Simulation summary

Within HSE06@PBE, orthorhombic Ge2N2O in Cmc21 is found to have a computed Eg of 3.8 eV.